DFT results

With r2SCAN+D3(BJ), we obtain for orthorhombic silicon diselenide [Ibam] (remark: doubtful: it relaxed to a cell whose proportions differ from the given one's by over 8%) a shear modulus (Hill average) of 6.41 GPa, a Young's modulus (Hill average) of 16.78 GPa and a Poisson's ratio (Hill average) of 0.310.

Calculations on hexagonal Cu2SnBi [P-6m2] with PET-MAD-S 1.6 (machine-learned potential) yield a shear modulus (Hill average) of 32.48 GPa, a Young's modulus (Hill average) of 85.92 GPa, an elastic constant C11 of 122.2 GPa, an elastic constant C12 of 68.32 GPa, an elastic constant C13 of 53.98 GPa and an elastic constant C33 of 129.2 GPa.

Calculations on cubic Fe6SiGe [Pm-3] (1/1 superlattice) with PBEsol yield a shear modulus (Hill average) of 90.61 GPa, a Young's modulus (Hill average) of 233.1 GPa, a highest zone-centre vibration of the computed cell of 383.0 cm⁻¹, a Poisson's ratio (Hill average) of 0.286, a longitudinal speed of sound in a polycrystal of 6.151 km/s and a transverse speed of sound in a polycrystal of 3.366 km/s.

Calculations on tetragonal Co2HfSiGe [I4mm] (1/1 superlattice) with MACE-MPA-0 (machine-learned potential) yield a shear modulus (Hill average) of 80.45 GPa, a Young's modulus (Hill average) of 207.6 GPa, a highest zone-centre vibration of the computed cell of 405.6 cm⁻¹, a Poisson's ratio (Hill average) of 0.290, a longitudinal speed of sound in a polycrystal of 5.377 km/s and a transverse speed of sound in a polycrystal of 2.923 km/s.

With PET-OMat-S (machine-learned potential), we obtain for Ba3PtPd4Au4 [P2] (2 + 2 superlattice) a shear modulus (Hill average) of 29.20 GPa, a Young's modulus (Hill average) of 78.14 GPa, a Poisson's ratio (Hill average) of 0.338, a longitudinal speed of sound in a polycrystal of 3.245 km/s, a transverse speed of sound in a polycrystal of 1.605 km/s and an elastic Debye temperature of 190.8 K.

With SevenNet-l3i5 (machine-learned potential), we obtain for tetragonal MoCo2Al3 [P4/mmm] a shear modulus (Hill average) of 65.70 GPa, a Young's modulus (Hill average) of 176.0 GPa, an elastic constant C11 of 234.3 GPa, an elastic constant C12 of 151.4 GPa, an elastic constant C13 of 164.6 GPa and an elastic constant C33 of 214.0 GPa.

Calculations on tetragonal HfZrNb4N2 [P4mm] (1/1 superlattice) with PET-OMAD-S (machine-learned potential) yield a shear modulus (Hill average) of 56.32 GPa, a Young's modulus (Hill average) of 152.8 GPa, a highest zone-centre vibration of the computed cell of 518.5 cm⁻¹, a Poisson's ratio (Hill average) of 0.356, a longitudinal speed of sound in a polycrystal of 5.187 km/s and a transverse speed of sound in a polycrystal of 2.451 km/s.

Calculations on trigonal CsRbZn2SbP [P-3m1] (2/2 superlattice) with PET-OMat-S (machine-learned potential) yield a shear modulus (Hill average) of 17.53 GPa, a Young's modulus (Hill average) of 43.13 GPa, an elastic constant C11 of 72.48 GPa, an elastic constant C12 of 19.41 GPa, an elastic constant C13 of 8.70 GPa and an elastic constant C33 of 37.08 GPa.

Calculations on trigonal NaAgCdS2 [P3m1] with PET-OMAD-S (machine-learned potential) yield a shear modulus (Hill average) of 14.73 GPa, a Young's modulus (Hill average) of 39.06 GPa, an elastic constant C11 of 76.82 GPa, an elastic constant C12 of 39.50 GPa, an elastic constant C13 of 19.30 GPa and an elastic constant C33 of 45.80 GPa.

Calculations on tetragonal silver thiogallate [P-4m2] with SevenNet-0+D3(BJ) (machine-learned potential) yield a shear modulus (Hill average) of 17.50 GPa, a Young's modulus (Hill average) of 48.18 GPa, an elastic constant C11 of 99.64 GPa, an elastic constant C12 of 32.52 GPa, an elastic constant C13 of 58.29 GPa and an elastic constant C33 of 93.16 GPa. Experimentally, AgGaS2 (I-42d) has a shear modulus of 19 GPa and a Young's modulus of 52 GPa.

With PET-OMAD-S (machine-learned potential), we obtain for RhLiZnGa [P-1] (2 + 2 superlattice) a shear modulus (Hill average) of 38.62 GPa, a Young's modulus (Hill average) of 102.7 GPa, a Poisson's ratio (Hill average) of 0.330, a longitudinal speed of sound in a polycrystal of 4.500 km/s, a transverse speed of sound in a polycrystal of 2.269 km/s and an elastic Debye temperature of 317.7 K.

With PET-OMat-S (machine-learned potential), we obtain for tetragonal MgZnO2 [P4/nmm] (2/2 superlattice) a shear modulus (Hill average) of 83.62 GPa, a Young's modulus (Hill average) of 212.8 GPa, a Poisson's ratio (Hill average) of 0.273, a longitudinal speed of sound in a polycrystal of 7.254 km/s, a transverse speed of sound in a polycrystal of 4.056 km/s and an elastic Debye temperature of 625.2 K.

Calculations on Ti4GaCuZn6 [P2/c] (2 + 2 superlattice) with PET-OMat-S (machine-learned potential) yield a shear modulus (Hill average) of 63.96 GPa, a Young's modulus (Hill average) of 158.8 GPa, a Poisson's ratio (Hill average) of 0.241, a longitudinal speed of sound in a polycrystal of 5.340 km/s, a transverse speed of sound in a polycrystal of 3.118 km/s and an elastic Debye temperature of 416.7 K.

With PET-OMat-S (machine-learned potential), we obtain for tetragonal V6GaNi [P-4m2] (2/2 superlattice) a shear modulus (Hill average) of 69.25 GPa, a Young's modulus (Hill average) of 183.0 GPa, a Poisson's ratio (Hill average) of 0.321, a longitudinal speed of sound in a polycrystal of 6.202 km/s, a transverse speed of sound in a polycrystal of 3.184 km/s and an elastic Debye temperature of 449.4 K.

Calculations on orthorhombic LaAuInGa2 [Imm2] with MACE-MPA-0 (machine-learned potential) yield a shear modulus (Hill average) of 27.18 GPa, a Young's modulus (Hill average) of 72.28 GPa, a Poisson's ratio (Hill average) of 0.330, a longitudinal speed of sound in a polycrystal of 3.523 km/s, a transverse speed of sound in a polycrystal of 1.776 km/s and an elastic Debye temperature of 209.2 K.

Calculations on Nb2CoIrSi2 [P-4m2] (1 + 1 superlattice) with PET-OMat-S (machine-learned potential) yield a shear modulus (Hill average) of 92.10 GPa, a Young's modulus (Hill average) of 237.1 GPa, a Poisson's ratio (Hill average) of 0.287, a longitudinal speed of sound in a polycrystal of 6.075 km/s, a transverse speed of sound in a polycrystal of 3.320 km/s and an elastic Debye temperature of 434.4 K.

Calculations on orthorhombic MoWCr10 [Pmma] (2/2 superlattice) with SevenNet-0 (machine-learned potential) yield a shear modulus (Hill average) of 33.91 GPa, a Young's modulus (Hill average) of 96.75 GPa, a Poisson's ratio (Hill average) of 0.426, a longitudinal speed of sound in a polycrystal of 5.438 km/s, a transverse speed of sound in a polycrystal of 1.947 km/s and an elastic Debye temperature of 284.8 K.

With MACE-MPA-0 (machine-learned potential), we obtain for ScAlO3 [Pm-3m] a shear modulus (Hill average) of 124.8 GPa, a Young's modulus (Hill average) of 314.0 GPa, an elastic constant C11 of 421.1 GPa, an elastic constant C12 of 114.1 GPa, an elastic constant C44 of 108.6 GPa and a highest zone-centre vibration of the computed cell of 844.5 cm⁻¹. In experiments on ScAlO3 (perovskite, Pnma), the shear modulus is 140 GPa (isotropic aggregate value).

Calculations on monoclinic CdHgMg4S2Te3Se [Cm] (1/1 superlattice) with PET-OMAD-S (machine-learned potential) yield a shear modulus (Hill average) of 13.18 GPa, a Young's modulus (Hill average) of 35.87 GPa, a highest zone-centre vibration of the computed cell of 346.5 cm⁻¹, a Poisson's ratio (Hill average) of 0.361, a longitudinal speed of sound in a polycrystal of 3.664 km/s and a transverse speed of sound in a polycrystal of 1.710 km/s.

Calculations on tetragonal Y3Ru2Cd [P4/mmm] with PET-OMAD-S (machine-learned potential) yield a shear modulus (Hill average) of 36.75 GPa, a Young's modulus (Hill average) of 96.51 GPa, an elastic constant C11 of 162.0 GPa, an elastic constant C12 of 55.32 GPa, an elastic constant C13 of 58.83 GPa and an elastic constant C33 of 113.9 GPa.

Calculations on tetragonal Pd2AlGa [P4/mmm] (2/2 superlattice) with PET-OMat-S (machine-learned potential) yield a shear modulus (Hill average) of 36.79 GPa, a Young's modulus (Hill average) of 101.2 GPa, a Poisson's ratio (Hill average) of 0.375, a longitudinal speed of sound in a polycrystal of 4.617 km/s, a transverse speed of sound in a polycrystal of 2.062 km/s and an elastic Debye temperature of 281.8 K.

With PET-OMat-S (machine-learned potential), we obtain for NbGa [I41/amd] a shear modulus (Hill average) of 77.40 GPa, a Young's modulus (Hill average) of 198.2 GPa, an elastic constant C11 of 233.4 GPa, an elastic constant C12 of 123.7 GPa, an elastic constant C13 of 88.88 GPa and an elastic constant C33 of 281.4 GPa.

Calculations on monoclinic ScTiAu2 [P2/m] (2/2 superlattice) with SevenNet-l3i5 (machine-learned potential) yield a shear modulus (Hill average) of 24.70 GPa, a Young's modulus (Hill average) of 69.09 GPa, a Poisson's ratio (Hill average) of 0.398, a longitudinal speed of sound in a polycrystal of 3.664 km/s, a transverse speed of sound in a polycrystal of 1.506 km/s and an elastic Debye temperature of 191.7 K.

Calculations on B1 zinc(II) oxide with PBEsol0 yield a shear modulus (Hill average) of 82.35 GPa, an elastic constant C44 of 98.97 GPa, a Poisson's ratio (Hill average) of 0.293, a longitudinal speed of sound in a polycrystal of 6.298 km/s, a transverse speed of sound in a polycrystal of 3.407 km/s and an elastic Debye temperature of 534.0 K. As measured, ZnO (P63mc) has a longitudinal speed of sound of 6340 m/s. As measured, ZnO (hexagonal, P63mc) has a shear modulus of 45 GPa (polycrystal, 293 K) and a Poisson's ratio of 0.358 (polycrystal, 293 K). As measured, ZnO (wurtzite, P63mc) has a transverse speed of sound of 2945 m/s, or 2.945 km/s and a Debye temperature of 416 K (extrapolated to 0 K).

With PET-OMat-S+D3(BJ) (machine-learned potential), we obtain for rhombohedral Cs2LuScTe4 [R-3m] (1/1 superlattice) a shear modulus (Hill average) of 18.79 GPa, a Young's modulus (Hill average) of 46.99 GPa, an elastic constant C11 of 54.49 GPa, an elastic constant C12 of 15.50 GPa, an elastic constant C13 of 20.26 GPa and an elastic constant C33 of 62.60 GPa.

Calculations on cubic perovskite yttrium orthoaluminate [Pm-3m] with SevenNet-l3i5 (machine-learned potential) yield a shear modulus (Hill average) of 122.9 GPa, a Young's modulus (Hill average) of 305.8 GPa, an elastic constant C11 of 336.1 GPa, an elastic constant C12 of 130.9 GPa, an elastic constant C44 of 138.6 GPa and a highest zone-centre vibration of the computed cell of 726.0 cm⁻¹.

With MACE-MPA-0 (machine-learned potential), we obtain for tetragonal Sr3CaAg2Sb2 [P-4m2] a shear modulus (Hill average) of 15.95 GPa, a Young's modulus (Hill average) of 40.56 GPa, an elastic constant C11 of 50.34 GPa, an elastic constant C12 of 22.39 GPa, an elastic constant C13 of 16.48 GPa and an elastic constant C33 of 55.02 GPa.

With SevenNet-0 (machine-learned potential), we obtain for orthorhombic TaIr5 [Cmmm] a shear modulus (Hill average) of 60.15 GPa, a Young's modulus (Hill average) of 170.3 GPa, a highest zone-centre vibration of the computed cell of 152.6 cm⁻¹, a Poisson's ratio (Hill average) of 0.416, a longitudinal speed of sound in a polycrystal of 4.460 km/s and a transverse speed of sound in a polycrystal of 1.691 km/s.

Calculations on orthorhombic TaRuGe [Pnma] with PET-OMAD-S (machine-learned potential) yield a shear modulus (Hill average) of 85.52 GPa, a Young's modulus (Hill average) of 227.5 GPa, a highest zone-centre vibration of the computed cell of 301.2 cm⁻¹, a Poisson's ratio (Hill average) of 0.330, a longitudinal speed of sound in a polycrystal of 5.090 km/s and a transverse speed of sound in a polycrystal of 2.563 km/s.

Calculations on orthorhombic SrCoPdGa [Pmm2] (1/1 superlattice) with MACE-MPA-0 (machine-learned potential) yield a shear modulus (Hill average) of 20.05 GPa, a Young's modulus (Hill average) of 51.68 GPa, a highest zone-centre vibration of the computed cell of 243.9 cm⁻¹, a Poisson's ratio (Hill average) of 0.289, a longitudinal speed of sound in a polycrystal of 3.298 km/s and a transverse speed of sound in a polycrystal of 1.797 km/s.

Calculations on La2NiPtCu4 [Pc] (2 + 2 superlattice) with PET-OMat-S (machine-learned potential) yield a shear modulus (Hill average) of 26.62 GPa, a Young's modulus (Hill average) of 71.82 GPa, a Poisson's ratio (Hill average) of 0.349, a longitudinal speed of sound in a polycrystal of 3.655 km/s, a transverse speed of sound in a polycrystal of 1.762 km/s and an elastic Debye temperature of 220.9 K.

With MACE-MPA-0 (machine-learned potential), we obtain for tetragonal Ni2Pd2GeSi [P4mm] (1/1 superlattice) a shear modulus (Hill average) of 41.83 GPa, a Young's modulus (Hill average) of 114.2 GPa, a highest zone-centre vibration of the computed cell of 320.1 cm⁻¹, a Poisson's ratio (Hill average) of 0.365, a longitudinal speed of sound in a polycrystal of 4.930 km/s and a transverse speed of sound in a polycrystal of 2.271 km/s.